DFT results

Sc<sub>4</sub>N<sub>3</sub> (space group C2/m, #12) / DFT-r2SCAN / bulk modulus B 158 GPa
PtTeSe (space group R3m, #160) / r2SCAN+rVV10 / bulk modulus B 39 GPa
CuZn<sub>4</sub>O<sub>5</sub> (space group I-4, #82) / r2SCAN+U / bulk modulus B 137 GPa
Mn<sub>2</sub>GeO<sub>6</sub> (space group P4<sub>2</sub>/mnm, #136) / r2SCAN+U / bulk modulus B 249 GPa